Calculated properties

compound & symmetry & functional & mean atomic volume of the MLFF-optimized structure [A^3/atom] & MLFF-predicted E$_{form}$ after MLFF relaxation [eV/atom] & formation energy with respect to competing phases, with relaxations and energies from the same ML interatomic potential [meV/atom] \\
\hline
Ti2Mo5 & R-3m & the learned potential PET-MAD, at its own relaxed structure and not DFT's & 15.88 & -0.156 & 15 \\
Sr$_3$Y$_2$Se$_8$ & P2$_1$/m, #11 & the learned potential PET-MAD, at its own relaxed structure and not DFT's & 29.77 & -1.809 & 161 \\
ScB3Se6 & R3 & the learned potential PET-MAD, at its own relaxed structure and not DFT's & 19.93 & -0.413 & 242 \\
TiIn & P4/mmm, #123 & the learned potential PET-MAD, at its own relaxed structure and not DFT's & 19.04 & -0.224 & -8 \\
La2ZnO4 & P21/m & the learned potential PET-MAD, at its own relaxed structure and not DFT's & 14.31 & -3.054 & 55 \\
GaNbO$_2$ & R$\bar{3}$m, #166 & the learned potential PET-MAD, at its own relaxed structure and not DFT's & 13.17 & -1.786 & 313 \\
In2CrO3 & P-3 & the learned potential PET-OMATPES, at its own relaxed structure and not DFT's & 14.29 & -1.742 & 54 \\
Ta$_2$V & Cmmm, #65 & the learned potential PET-OMATPES, at its own relaxed structure and not DFT's & 16.79 & 0.017 & 78 \\